Calculations on rocksalt scandium monobismuthide with r2SCAN+rVV10 yield an elastic shear modulus of 38 GPa and a Young's modulus E of 95 GPa.
With r2SCAN, we obtain for YRhGa3Ge in Cmcm, #63 an elastic shear modulus of 45 GPa and a Young's modulus E of 118 GPa.
With r2SCAN, we obtain for Sr5Tl3 in I4/mcm, #140 an elastic shear modulus of 11 GPa and a Young's modulus E of 29 GPa.
Calculations on AuSbAs in P213, #198 with r2SCAN+rVV10 yield an elastic shear modulus of 34 GPa and a Young's modulus E of 90 GPa.
With r2SCAN, we obtain for cementite-type Pd3P an elastic shear modulus of 36 GPa and a Young's modulus E of 101 GPa.
With r2SCAN, we obtain for Zr3ON in C2/m an elastic shear modulus of 87 GPa and a Young's modulus E of 225 GPa.
Calculations on Sc3Ni4As4 in Immm with r2SCAN yield an elastic shear modulus of 73 GPa and a Young's modulus E of 187 GPa.
With r2SCAN+rVV10, we obtain for In3Te in R-3m an elastic shear modulus of 19 GPa and a Young's modulus E of 49 GPa.
Calculations on Mo2TcSe4 in P-1, #2 with r2SCAN+rVV10 yield an elastic shear modulus of 24 GPa and a Young's modulus E of 62 GPa.
With r2SCAN+U, we obtain for Nd2MgNiO6 in R-3, #148 an elastic shear modulus of 91 GPa and a Young's modulus E of 232 GPa.
Calculations on Ta3Zn in Fm-3m, #225 with r2SCAN yield an elastic shear modulus of 51 GPa and a Young's modulus E of 141 GPa.
Calculations on Fe5Ir4 in I4/mmm with r2SCAN yield an elastic shear modulus of 96 GPa and a Young's modulus E of 252 GPa.
Calculations on Nb2NiSi2 in Immm, #71 with r2SCAN yield an elastic shear modulus of 136 GPa and a Young's modulus E of 337 GPa.
Calculations on W2AlB2 in Cmmm, #65 with r2SCAN yield an elastic shear modulus of 154 GPa and a Young's modulus E of 388 GPa.
Calculations on Pa2Pt in Fmmm, #69 with r2SCAN yield an elastic shear modulus of 48 GPa and a Young's modulus E of 130 GPa.
Calculations on KInCr2O8 in C2/m, #12 with r2SCAN yield an elastic shear modulus of 16 GPa and a Young's modulus E of 40 GPa.
With PBEsol, we obtain for La4ThSb5 in I4/m, #87 an elastic shear modulus of 34 GPa and a Young's modulus E of 86 GPa.
Calculations on Sn2SiS6 in C2/c, #15 with r2SCAN+rVV10 yield an elastic shear modulus of 12 GPa and a Young's modulus E of 28 GPa.
With r2SCAN, we obtain for DyGaO3 in Pnma an elastic shear modulus of 95 GPa and a Young's modulus E of 248 GPa.
With r2SCAN+rVV10, we obtain for MgPt2Ge in Cmcm, #63 an elastic shear modulus of 49 GPa and a Young's modulus E of 131 GPa.
Calculations on cubic perovskite strontium metagermanate with r2SCAN yield an elastic shear modulus of 136 GPa and a Young's modulus E of 331 GPa.
Calculations on NaGeBO4 in I-4, #82 with r2SCAN yield an elastic shear modulus of 50 GPa and a Young's modulus E of 129 GPa.
Calculations on Mg2CdZnO4 in I-42m with r2SCAN yield an elastic shear modulus of 38 GPa and a Young's modulus E of 102 GPa.
Calculations on Cu2SiSe2S in Cmc21, #36 with r2SCAN yield an elastic shear modulus of 34 GPa and a Young's modulus E of 89 GPa.